Simulation summary

Compound; Symmetry; System; Method; Result
AsNb₅Si₂(310) surface; I4/mcm, tetragonal; -; r2SCAN; surface energy 2.27 J/m²
AlGe₅NiY₂(111) surface; Amm2, orthorhombic; spin polarization neglected; r2SCAN; surface energy 1.11 J/m²
Ca₂Ga₃Ge; Pmm2, orthorhombic; -; r2SCAN+rVV10; "elongation of the equilibrium shape 1.03; flatness of the equilibrium shape 1.03; mean surface energy of the equilibrium shape 1.004 J/m²; formation energy of a 5 nm particle -0.434 eV per atom; sphericity of the equilibrium shape 0.94"
Ca₆Hg₅Tl; Immm, orthorhombic; -; r2SCAN+rVV10; formation energy -0.60 eV per atom
BeCdP₄Sn₂; I-4, tetragonal; -; HSE06; volume 22.4 Å³ per atom
AsIn₃S₃; Cm, monoclinic; -; r2SCAN+rVV10; "shear modulus 15 GPa; Young's modulus 39 GPa"
Pb2MgO5; Cmcm; -; HSE06; computed band gap 1.55 eV
Lu₂O₅Zr; Cmcm, orthorhombic; Alᵢ defect; r2SCAN; "binding energy of one added Al atom -3.06 eV; voltage for one added Al atom -1.02 V; volume that one added Al atom takes up 4.1 Å³; change of the cell's net moment with one Al atom added 1 μB"
ScNi2Ga; Fm-3m; -; r2SCAN; formation energy -0.56 eV per atom
InMgNi(001) surface; Fddd, orthorhombic; spin polarization neglected; r2SCAN; surface energy 1.04 J/m²
TeSe5; C2; -; r2SCAN+rVV10; bulk modulus 22 GPa
Co₃Ni₂; R-3m, rhombohedral; double counting: fixed, kelvin: 600; r2SCAN+DMFT at 600 K with a fixed double counting, paramagnetic; "paramagnet's gap by DMFT 0.0 eV; paramagnet's largest lasting local moment along one axis by DMFT 0.58 μB; largest instantaneous local moment along one axis by DMFT 1.55 μB"